First-principles data

Crystal & Space group & Case & Functional & Remark & Result \\
\hline
K$_{2}$TeS$_{2}$ & Cmc2$_{1}$, no. 36 & - & at 0 K, r²SCAN & - & largest clamped Pockels coefficient r 44.02 pm/V; clamped n³r in the best direction 692.2 pm/V; largest clamped n³r over the permittivity along the field 63.31 pm/V \\
RbRhP & P4/nmm, no. 129 & - & vdW-DF3-opt2 & - & density 4.35 g/cm³; energy above competing phases -2 meV/atom; states at Fermi level 0.55 per eV per atom \\
ordered Hf$_{0.5}$Zr$_{0.5}$ & Pnma, no. 62 & - & r²SCAN & - & bulk modulus 102 GPa; shear modulus 50 GPa; Young's modulus 130 GPa \\
Li$_{2}$VO$_{2}$N & Cmc2$_{1}$, no. 36 & - & mBJ & - & calculated excess of the least direct gap over the band gap in mBJ 0.14 eV \\
CsHgScSe$_{3}$ & Cmcm, no. 63 & - & r²SCAN+rVV10 & - & lowest optical vibration 32 cm⁻¹; highest vibration at Γ, with the longitudinal shift 260 cm⁻¹; total width of the hyperbolic ranges 182 cm⁻¹; lowest polar vibration 41 cm⁻¹ \\
TiReTc & P-3m1 & - & r²SCAN, for the best-conducting or the mean polarisation & above a zero of ε1 at 0.52 eV that is too damped to count & energy of the lowest plasmon for the best-conducting or the mean polarisation 12.09 eV \\
AgIn$_{2}$S$_{3}$Cl & Imm2, no. 44 & temperature: 300 & r²SCAN & - & lattice thermal conductivity in its best direction at 300 K by the Boltzmann equation in r2SCAN 0.80 W/(m K); lattice thermal conductivity in its worst direction at 300 K by the Boltzmann equation in r2SCAN 0.66 W/(m K); ratio of the best direction's lattice thermal conductivity to the worst's at 300 K by the Boltzmann equation in r2SCAN 1.21; mean lattice thermal conductivity with one isotope of each element at 300 K by the Boltzmann equation in r2SCAN 0.73 W/(m K); mean width of the phonons, as a share of their frequency, in r2SCAN at 300 K 7.2 %; share of the lattice thermal conductivity that is tunnelling between modes in r2SCAN at 300 K 32 % \\
γ-TiFeH$_{2}$ & Cmmm, no. 65 & - & r²SCAN & - & magnetic moment 0.00 μB/atom \\